First-principles data

With LDA, we obtain for P_N (site 3 of 4) in Ga5ScN6 (space group R3) (1 in 12) a theoretical widest band gap in the vicinity of the Fermi level of 1.620 eV and a theoretical energy gap between occupied and unoccupied states of 1.620 eV.

With r2SCAN+D3(BJ)-ATM, we obtain for a neutral Ta-on-Sc antisite in wolframite-type ScTaO4 (space group P2/c) (24-atom cell) a theoretical widest band gap in the vicinity of the Fermi level of 3.938 eV and a theoretical energy gap between occupied and unoccupied states of 0.021 eV.

Calculations on rock-salt InN with HSE06+D3(BJ)-ATM yield a theoretical widest band gap in the vicinity of the Fermi level of 1.023 eV and a theoretical energy gap between occupied and unoccupied states of 1.023 eV. In experiments on InN (P63mc), the band gap is 0.67 eV.

With HSE06, we obtain for a neutral O interstitial in Mn5O8 (space group C2/m) (26-atom cell) (remark: doubtful: this method may have relaxed the cell to another structure than the given one) a theoretical widest band gap in the vicinity of the Fermi level of 0.986 eV, a theoretical energy gap between occupied and unoccupied states of 0.986 eV, a M_tot per cell of 2 Bohr magnetons and a maximum local spin moment of 3.969 Bohr magnetons.

With PBE+D3(BJ), we obtain for neutral V_Se (site 2 of 5) in In5GaSe5S (space group P3m1) (36-atom cell) a theoretical widest band gap in the vicinity of the Fermi level of 0.742 eV and a theoretical energy gap between occupied and unoccupied states of 0.742 eV.

Calculations on ordered Cd0.75Zn0.25S0.5Se0.5 (space group P3m1) with r2SCAN yield a theoretical widest band gap in the vicinity of the Fermi level of 1.155 eV and a theoretical energy gap between occupied and unoccupied states of 1.155 eV.

With HSE03, we obtain for Sb_Ti in tetragonal Zn2TiO4 (1 in 4) a theoretical widest band gap in the vicinity of the Fermi level of 3.018 eV, a theoretical energy gap between occupied and unoccupied states of 0.425 eV, a M_tot per cell of 1 Bohr magnetons and a maximum local spin moment of 0.594 Bohr magnetons. Measurements on undoped Zn2TiO4 (cubic inverse spinel, Fd-3m) find an optical gap of 3.44 eV (direct Tauc plot, phase assigned within multiphase powder, diffuse reflectance Tauc plot).

Calculations on Ti substituting for Ga (site 4 of 5) in InGa5P5As (space group P3m1) (5% Ti) with RPBE yield a theoretical widest band gap in the vicinity of the Fermi level of 0.323 eV and a theoretical energy gap between occupied and unoccupied states of 0.000 eV.

Calculations on neutral V_Al (site 1 of 3) in ordered Ga0.5Al0.5Sb (space group Pm) (24-atom cell) with PBEsol yield a theoretical widest band gap in the vicinity of the Fermi level of 0.264 eV and a theoretical energy gap between occupied and unoccupied states of 0.000 eV.

With r2SCAN, we obtain for Si_As (site 3 of 4) in Ga5AlAs6 (space group R3) (1 in 12) a theoretical widest band gap in the vicinity of the Fermi level of 1.065 eV and a theoretical energy gap between occupied and unoccupied states of 0.000 eV.

With PBEsol, we obtain for ordered Sn0.75Ge0.25O2 (space group Immm) a theoretical widest band gap in the vicinity of the Fermi level of 0.887 eV and a theoretical energy gap between occupied and unoccupied states of 0.887 eV.

With PBE0@PBE, we obtain for ordered Cd0.5Mg0.5BrI (space group Pmm2) a theoretical widest band gap in the vicinity of the Fermi level of 3.974 eV and a theoretical energy gap between occupied and unoccupied states of 3.974 eV.

Calculations on CaI2 (space group Pnnm) with AM05 yield a theoretical widest band gap in the vicinity of the Fermi level of 3.439 eV and a theoretical energy gap between occupied and unoccupied states of 3.439 eV. In the lab, CaI2 (P-3m1) shows a band gap of 6.0 eV.

With r2SCAN, we obtain for neutral V_Cl in rock-salt AgCl (32-atom cell) a theoretical widest band gap in the vicinity of the Fermi level of 1.661 eV and a theoretical energy gap between occupied and unoccupied states of 0.000 eV. Measurements on undoped AgCl (rock-salt, Fm-3m) find a band gap of 3.2 eV (300 K, indirect).

Calculations on Ga2AlAs2P (space group I-4m2) with HSE06@PBE yield a theoretical widest band gap in the vicinity of the Fermi level of 1.830 eV and a theoretical energy gap between occupied and unoccupied states of 1.830 eV.

With revPBE, we obtain for Zr substituting for Hf (site 1 of 2) in Hf2GeSiO8 (space group I-4) (1 in 4) a theoretical widest band gap in the vicinity of the Fermi level of 4.414 eV and a theoretical energy gap between occupied and unoccupied states of 4.414 eV.